First-principles data

With DFT-PBE, we obtain for a two-dimensional structure of YCBr (No. 12) (2L) a density of states within about 0.2 eV of the Fermi level of 0.270 states/eV per atom.